Calculated properties

amorphous-phase InGaZnO4, O atom (neighbours Ga at 1.82 Å (which has 4 O), Zn at 1.96 Å (5 O), Zn at 1.98 Å (4 O)), defect-free, quenched sample 8, rearranged to a lower form, 1 eV broadening, energy scale calibrated to ZnO's measured peak by LAK with a full core hole on r2SCAN geometries (remark: such values missed their lab check; a learned potential made the glass) => onset energy of the oxygen K-edge NEXAFS spectrum at the 0.25 Mb level 531.63 eV, centre of gravity of the oxygen K-edge X-ray absorption spectrum over 528–548 eV 538.34 eV, oxygen K-edge absorption peak energy (1st of 4 peaks) 533.3 eV, photon energy of O K-edge absorption peak 2 of 4 535.4 eV, O K-edge absorption peak energy (3rd of 4 peaks) 537.4 eV, O K-edge XAS peak position (4th of 4 peaks) 542.3 eV
amorphous-phase In2O3, O atom (neighbours In at 2.14 Å (which has 5 O), In at 2.16 Å (5 O), In at 2.18 Å (6 O), In at 2.24 Å (5 O)), defect-free, quenched sample 1, 1 eV broadening, energy scale calibrated to ZnO's measured peak by r2SCAN with a full core hole (remark: such values missed their lab check; a learned potential made the glass) => onset energy of the oxygen K-edge NEXAFS spectrum at the 0.25 Mb level 531.82 eV, centre of gravity of the oxygen K-edge X-ray absorption spectrum over 528–548 eV 538.16 eV, oxygen K-edge absorption peak energy (1st of 4 peaks) 533.7 eV, photon energy of O K-edge absorption peak 2 of 4 536.8 eV, O K-edge absorption peak energy (3rd of 4 peaks) 543.6 eV, O K-edge XAS peak position (4th of 4 peaks) 546.5 eV